Computed values

[DFT (r2SCAN)] tetragonal HfNb2Si in I-4: Young's modulus (Y) = 201 GPa
[DFT (PBE)] tetragonal HoVRu5Ge2 in P4/mmm: Young's modulus (Y) = 228 GPa
[DFT (r2SCAN)] orthorhombic Co2SiP in Pmn21: Young's modulus (Y) = 342 GPa